When BuNH2 adsorbed on bare Cu2O(111) (molecularly adsorbed at 0.81 per nm²) is calculated with RPBE-D3//r²SCAN+rVV10, the adsorption energy, defined as E(adsorbate/surface) − E(surface) − E(free adsorbate) is -2.15 eV.
We ran ωB97M-V//r²SCAN+rVV10 on CH$_{3}$F adsorbed on α-cristobalite SiO$_{2}$(101) with 2.4 –OSi(CH3)3 and 2.4 –OH per nm² (molecularly adsorbed at 0.61 per nm²) (remark: not checked against measurements; one of several forms of this termination) and found that its adsorption energy, defined as E(adsorbate/surface) − E(surface) − E(free adsorbate) is -0.42 eV.
When MoOF adsorbed on Mo(110) is calculated with rev-vdW-DF2 (remark: this method missed its lab check), the energy of adsorption (negative = exothermic) is -5.60 eV and the formation energy taking Mo(s), HF(g), H$_{2}$O(g) and H$_{2}$(g) as the reference states is -2.06 eV.
We ran rev-vdW-DF2 on CH$_{3}$CCH/Ru(10$\bar{1}$5) (remark: this method missed its lab check) and found that its energy of adsorption (negative = exothermic) is -3.24 eV and its reaction energy of formation from gaseous CH$_{4}$ and gaseous H$_{2}$ is 1.59 eV.
When SiPh(OMe)3 adsorbed on hydroxylated anatase TiO2(001), with 4.7 terminal OH per nm² (molecularly adsorbed at 0.39 per nm²) is calculated with HSE06-D3//r²SCAN+rVV10 (remark: not checked against measurements; the real surface's reconstruction is left out), the adsorption energy, defined as E(adsorbate/surface) − E(surface) − E(free adsorbate) is -1.63 eV.
We ran HSE06-D3//r²SCAN+rVV10 on TiBr$_{4}$ adsorbate on a bare silicon (100) substrate, p(2×2) buckled-dimer surface (molecularly adsorbed at 0.85 per nm²) (remark: the same calculation in r2SCAN+rVV10 missed its lab check; partly dissociated, with a bond stretched by over 18%; the gap nearly closes, so it's sensitive to the cell and method; at best metastable, as a reacted form is lower in r2SCAN+rVV10) and found that its adsorption energy, defined as E(adsorbate/surface) − E(surface) − E(free adsorbate) is -2.93 eV.
We ran rev-vdW-DF2//r²SCAN+rVV10 on SiH$_{4}$* on rutile SnO$_{2}$(110) fluorinated with 4.7 on-top and 4.7 bridging F per nm² (molecularly adsorbed at 0.78 per nm²) (remark: not checked against measurements; depends on the slab's thickness; at best metastable, as a reacted form is lower in r2SCAN+rVV10) and found that its adsorption energy, defined as E(adsorbate/surface) − E(surface) − E(free adsorbate) is -0.19 eV.
When NH2 adsorbed on bare cubic TaN(100), distorted (coverage 0.65 per nm², intact) is calculated with RPBE (remark: the same calculation in r2SCAN+rVV10 missed its lab check; the thin slab distorts; the surface is metastable, as it has a lower form), the adsorption energy, defined as E(adsorbate/surface) − E(surface) − E(free adsorbate) is -3.11 eV.
When molecularly adsorbed 1,3-cyclopentadiene on Ir(111) is calculated with rev-vdW-DF2 (remark: this method missed its lab check), the energy of adsorption (negative = exothermic) is -2.48 eV and the reaction energy of formation from gaseous CH$_{4}$ and gaseous H$_{2}$ is 3.52 eV.
When NO/freestanding 1L-MoS$_{2}$ with V_S in the top S plane at a concentration of 1 per 16 sites of that plane (molecularly adsorbed at 0.72 per nm²) is calculated with HSE06-D3//r²SCAN+rVV10 (remark: not checked against measurements), the adsorption energy, defined as E(adsorbate/surface) − E(surface) − E(free adsorbate) is -2.51 eV.
We ran RPBE-D3//r²SCAN+rVV10 on SiMeCl3 adsorbed on amorphous HfO2 with 6.7 OH per nm² (molecularly adsorbed at 0.84 per nm²) (remark: not checked against measurements; one small patch, and a learned potential made the glass; at best metastable, as a reacted form is lower in r2SCAN+rVV10; a bond of the surface opens) and found that its adsorption energy, defined as E(adsorbate/surface) − E(surface) − E(free adsorbate) is -0.80 eV.
When MoOI$_{2}$ on Si-terminated Mo$_{3}$Si(110) is calculated with optB88-vdW//rev-vdW-DF2 (remark: the same calculation in rev-vdW-DF2 missed its lab check), the energy of adsorption (negative = exothermic) is -4.61 eV and the formation energy taking Mo(s), HI(g), H$_{2}$O(g) and H$_{2}$(g) as the reference states is -3.96 eV.
When H$_{2}$S at the OH-terminated 4H-SiC(0001) surface, one OH per topmost Si (molecularly adsorbed at 1.02 per nm²) is calculated with RPA@PBEsol//r²SCAN+rVV10 (remark: not checked against measurements; an idealized termination), the adsorption energy, defined as E(adsorbate/surface) − E(surface) − E(free adsorbate) is -0.14 eV.
When HCOOH adsorbed on bare monoclinic ZrO2(-111) (coverage 0.75 per nm², intact) is calculated with RPBE-D3//r²SCAN+rVV10 (remark: at best metastable, as a reacted form is lower in r2SCAN+rVV10), the adsorption energy, defined as E(adsorbate/surface) − E(surface) − E(free adsorbate) is -0.85 eV.
When MoO$_{2}$Cl$_{2}$ on clean α-MoO$_{3}$(010) (molecularly adsorbed at 0.77 per nm²) is calculated with r²SCAN+rVV10 (remark: not checked against measurements), the adsorption energy, defined as E(adsorbate/surface) − E(surface) − E(free adsorbate) is -0.52 eV.
We ran optB88-vdW//rev-vdW-DF2 on CH3Cl adsorbed on Si-terminated CoSi2(111) (remark: the same calculation in rev-vdW-DF2 missed its lab check) and found that its energy of adsorption (negative = exothermic) is -0.33 eV and its formation energy w.r.t. CH$_{4}$(g) + HCl(g) + H$_{2}$(g) is 0.49 eV.
We ran rev-vdW-DF2 on SiMe2Cl2 adsorbed on bare Rh(111) (molecularly adsorbed at 1.01 per nm²) (remark: the same calculation in r2SCAN+rVV10 missed its lab check; at best metastable, as a reacted form is lower in r2SCAN+rVV10) and found that its adsorption energy, defined as E(adsorbate/surface) − E(surface) − E(free adsorbate) is -0.66 eV.
We ran rev-vdW-DF2//r²SCAN+rVV10 on RuCp2 adsorbed on bare AlN(10-10) (coverage 1.08 per nm², intact) (remark: not checked against measurements; partly dissociated, with a bond stretched by over 18%) and found that its adsorption energy, defined as E(adsorbate/surface) − E(surface) − E(free adsorbate) is -1.17 eV.
When HBr adsorbed at the fluorinated (0001) face of α-Al$_{2}$O$_{3}$, 15.3 bridging F per square nanometre (molecularly adsorbed at 0.73 per nm²) is calculated with HSE06-D3//r²SCAN+rVV10 (remark: not checked against measurements), the adsorption energy, defined as E(adsorbate/surface) − E(surface) − E(free adsorbate) is -0.21 eV.
We ran ωB97M-V//r²SCAN+rVV10 on HCl(ads) on Si$_{0.5}$Ge$_{0.5}$(100)-(2×1)-H, with two H per dimer, one on each atom (molecularly adsorbed at 0.82 per nm²) (remark: not checked against measurements; one random arrangement of the alloy) and found that its adsorption energy, defined as E(adsorbate/surface) − E(surface) − E(free adsorbate) is -0.22 eV.
We ran ωB97M-V//r²SCAN+rVV10 on SiH$_{2}$Cl$_{2}$ adsorbed on hydroxylated hexagonal La$_{2}$O$_{3}$(0001) with 10.0 OH per nm² (molecularly adsorbed at 0.83 per nm²) (remark: not checked against measurements; partly dissociated, with a bond stretched by over 18%; one of several forms of this termination; the surface is metastable, as it has a lower form; at best metastable, as a reacted form is lower in r2SCAN+rVV10; a bond of the surface opens) and found that its adsorption energy, defined as E(adsorbate/surface) − E(surface) − E(free adsorbate) is -2.00 eV.
When SiPh(OMe)3 adsorbed on TiN(111), with a full layer of O in the places of the next N, and H on one O in three (coverage 0.62 per nm², intact) is calculated with r²SCAN+rVV10 (remark: not checked against measurements; an idealized termination), the adsorption energy, defined as E(adsorbate/surface) − E(surface) − E(free adsorbate) is -1.41 eV.
When adsorbed C$_{2}$H$_{4}$ on β-phase Mo$_{2}$N(001) with a mixed Mo–N termination is calculated with optB88-vdW//rev-vdW-DF2 (remark: the same calculation in rev-vdW-DF2 missed its lab check), the energy of adsorption (negative = exothermic) is -1.41 eV and the reaction energy of formation from gaseous CH$_{4}$ and gaseous H$_{2}$ is 0.90 eV.
When atomic Cl adsorbed on bare Pt(111) (coverage 0.94 per nm²) is calculated with RPBE (remark: the same calculation in r2SCAN+rVV10 missed its lab check), the adsorption energy, defined as E(adsorbate/surface) − E(surface) − E(free adsorbate) is -2.30 eV and the adsorption energy per half Cl$_{2}$ molecule consumed, free Cl$_{2}$ as reference is -1.01 eV.